[rev-vdW-DF2] the reaction H2O* + Cl* → HCl* + OH* on Mo/N-terminated β-Mo2N(001) (remark: this method missed its lab check; a lower minimum lies just before the saddle): ΔE‡ from the separately adsorbed reactants = 1.33 eV
[transition-state theory on ωB97M-V//PBE0-D3(BJ) with Lindemann falloff] gas-phase reaction CH3NHCH2CH2N(CH3)CH3 → CH3N(CH3)CHCH2 + CH3NH2 (remark: this method missed its lab check on main-group rates): common logarithm of the gas-phase rate coefficient in s⁻¹ at 300 °C, N2 pressure 100 Pa = -11.4
[r2SCAN] baddeleyite-type hafnia, Ti-on-Hf substitution, net magnetization 1 μB (q = -1), 2 μB (q = -2) (remark: from an extrapolated curve; such barriers missed their lab check, and real ones can be far lower): Marcus barrier for conduction-band electron capture by the -1 charge state = 0.10 eV
[scalar-relativistic MP2] isolated neutral Si–As atom pair, collision: head-on, energy: CM frame, electronic state: lowest found (remark: not checked against measurements): distance of closest approach at 1000 eV = 0.4871 Å, distance of closest approach at 3000 eV = 0.3217 Å